Crystal  Space group  System  Method  Remark  Result
ZnFeTe$_{2}$  P$\bar{3}$m1  (11$\bar{2}$0) facet, film 6.3 angstroms in thickness  DFT (PBEsol)  doubtful  mean distance to the nearest neighbour 2.520 Å; distance between the film's outermost nuclei 4.292 Å; shortest distance between two atoms 2.452 Å
TiSiO$_{4}$ (titanium orthosilicate)  C2/m  (100) facet, film 4.4 angstroms in thickness  DFT (r2SCAN)  -  mean distance to the nearest neighbour 1.785 Å; distance between the film's outermost nuclei 3.084 Å; shortest distance between two atoms 1.713 Å
NiPt  P$\bar{6}$m2  (11$\bar{2}$0) facet, film 5.4 angstroms in thickness  DFT (PBEsol)  -  mean distance to the nearest neighbour 2.461 Å; distance between the film's outermost nuclei 3.978 Å; shortest distance between two atoms 2.412 Å
In3PAsSb  Imm2  (100) surface, 8.7 Å film  DFT (r2SCAN)  -  mean distance to the nearest neighbour 2.621 Å; distance between the film's outermost nuclei 7.222 Å; shortest distance between two atoms 2.532 Å
CoAuSe$_{4}$  P2$_{1}$/c  (010) facet, film 6.0 angstroms in thickness  DFT (PBE)  -  mean distance to the nearest neighbour 2.417 Å; distance between the film's outermost nuclei 4.532 Å; shortest distance between two atoms 2.348 Å
TaVO$_{4}$  Cmmm  (100) facet, film 6.6 angstroms in thickness  DFT (PBEsol)  -  mean distance to the nearest neighbour 1.877 Å; distance between the film's outermost nuclei 6.030 Å; shortest distance between two atoms 1.776 Å
ZrWTi$_{2}$C$_{4}$  R$\bar{3}$m  (11$\bar{2}$0) facet, film 7.8 angstroms in thickness  DFT (PBEsol)  -  mean distance to the nearest neighbour 2.089 Å; distance between the film's outermost nuclei 6.333 Å; shortest distance between two atoms 2.003 Å
In$_{2}$GaAs$_{3}$  Imm2  (100) facet, film 8.5 angstroms in thickness  DFT (PBE)  -  mean distance to the nearest neighbour 2.545 Å; distance between the film's outermost nuclei 6.989 Å; shortest distance between two atoms 2.464 Å
FeMoAs$_{2}$  Pmn2$_{1}$  (100) facet, film 8.4 angstroms in thickness  DFT (PBE)  -  mean distance to the nearest neighbour 2.410 Å; distance between the film's outermost nuclei 6.942 Å; shortest distance between two atoms 2.317 Å
AuCuSn$_{2}$  -  slab cut parallel to the (10$\bar{1}$0) plane, around 7 angstroms thick, outermost tin swapped out for indium  DFT (PBEsol)  -  mean distance to the nearest neighbour 2.626 Å; height between the outermost atoms 5.489 Å; distance from a replaced site to the nearest atom of the rest of the film 2.621 Å
ThCu$_{2}$Ge$_{2}$  -  slab cut parallel to the (100) plane, about 8 Å thick, orientation given in the ordered crystal's axes, with silver in place of the outermost copper  DFT (PBEsol)  -  mean distance to the nearest neighbour 2.585 Å; height between the outermost atoms 7.084 Å; distance from a replaced site to the nearest atom of the rest of the film 2.514 Å
ε-Ag3Sn  Pmmn  (100) surface, 4.8 Å film  DFT (PBEsol)  -  mean distance to the nearest neighbour 2.914 Å; distance between the film's outermost nuclei 2.540 Å; shortest distance between two atoms 2.906 Å